| Formula | Symmetry | Case | observed | Functional | Work function [eV] |
|---|---|---|---|---|---|
| orthorhombic Sc$_5$Sn | Cmcm | (041)-oriented surface | - | r²SCAN | 3.4 |
| orthorhombic Sr$_7$Pb$_3$N$_2$ | Cmmm | (041)-oriented surface | - | r²SCAN | 2.4 |
| orthorhombic CuRhSnS$_4$ | Imma | (011)-oriented surface | - | r²SCAN | 5.2 |
| orthorhombic TmRuZn | Pnma | (102)-oriented surface | - | r²SCAN | 3.8 |
| orthorhombic Sr$_3$Bi$_4$ | Cmcm | (114)-oriented surface | - | r²SCAN | 3.5 |
| LaNi2PtB | Imma | (011) surface, no spin | - | r²SCAN | 3.3 |
| Au2TiAl | Fm-3m | (211) surface | - | r²SCAN+rVV10 | 4.4 |
| C49 titanium disilicide | - | (130)-oriented surface | TiSi2 (Fddd): work function = 3.95 eV | r²SCAN+rVV10 | 4.4 |
| monoclinic FeSbTe | P2$_1$/c | (010)-oriented surface | - | r²SCAN | 4.6 |
| cubic CuBe$_4$Al | F-43m | (100)-oriented surface | - | r²SCAN | 4.7 |
| tetragonal Mo$_5$Ge$_3$ | I4/mcm | (110)-oriented surface | - | r²SCAN | 4.7 |
| monoclinic Dy$_2$Rh$_3$Si$_5$ | C2/c | (20-1)-oriented surface | - | r²SCAN | 4.1 |
| cubic PaTiTc$_2$ | Fm-3m | (111)-oriented surface | - | r²SCAN | 3.8 |
| cubic ScHfOs$_2$ | Fm-3m | (311)-oriented surface | - | r²SCAN | 3.5 |
| HfRu3Ga2 | P-3m1 | (11-20) surface | - | r²SCAN | 4.6 |
| orthorhombic HoRh$_4$Si$_2$ | Pnma | (011)-oriented surface | - | r²SCAN | 4.2 |